Computed values

formula & symmetry & system & functional & energy of formation [eV/atom] & experiment \\
\hline
Mn$_{3}$Co$_{2}$F$_{10}$ & C2/m & - & r²SCAN+U & -2.69 & - \\
C15 Os$_{2}$U & - & - & GGA-PBE & -0.07 & - \\
Be$_{4}$MoV & F-43m & - & r²SCAN & -0.29 & - \\
InAuCa & Pnma & - & GGA-PBE & -0.68 & - \\
CrCs$_{3}$O$_{4}$ & Pnma & - & r²SCAN+U & -1.98 & CrCs3O4 (phase not stated): formation enthalpy -1543.1 kJ/mol \\
Ruddlesden-Popper Mn$_{2}$Sr$_{3}$O$_{7}$ & - & spin-paired calculation & GGA-PBE & -2.19 & - \\
KCsS & P4/nmm & - & HSEsol & -1.15 & - \\
Ti$_{4}$Fe$_{3}$CaO$_{12}$ & Im-3 & - & r²SCAN & -2.73 & - \\
LiTaTeO6 & R3 & - & r²SCAN & -2.08 & - \\
MgMnO(BO3) & P21/c & - & r²SCAN+U+rVV10 & -2.61 & - \\
BeYB & P6$_{3}$/mmc & - & r²SCAN & -0.25 & - \\
PdSi$_{2}$Se$_{5}$ & Cm & - & r²SCAN+rVV10 & -0.46 & - \\
Al$_{3}$Ti$_{5}$ & I4/mmm & - & r²SCAN & -0.36 & - \\
Cr$_{3}$RbO$_{8}$ & P-3m1 & - & r²SCAN & -2.05 & - \\
GdN$_{3}$Se & Pm-3m & - & r²SCAN & 0.42 & - \\
Cu$_{2}$La$_{2}$Ba$_{2}$TlO$_{9}$ & I4/mmm & - & r²SCAN & -2.25 & - \\
Sn$_{2}$Ti$_{5}$S$_{12}$ & C2/m & - & r²SCAN+rVV10 & -1.27 & - \\
Pd$_{2}$MgCs$_{2}$Se$_{4}$ & Fmmm & - & HSEsol & -1.02 & - \\
ZnPt$_{2}$Ta & I4/mmm & - & r²SCAN & -0.58 & - \\
NiSi$_{3}$P$_{4}$ & C2 & - & GGA-PBE & -0.23 & - \\
Ga$_{6}$Zn$_{4}$Ag$_{2}$Sr$_{3}$ & I4/mmm & - & GGA-PBE & -0.35 & - \\
SrCa2MoO6 & R3 & no spin & r²SCAN & -2.86 & - \\
Ru$_{2}$Zn$_{2}$O$_{7}$ & P-31m & - & r²SCAN & -1.09 & - \\
SnLiNa$_{2}$ & P6$_{3}$/mmc & - & r²SCAN & -0.22 & - \\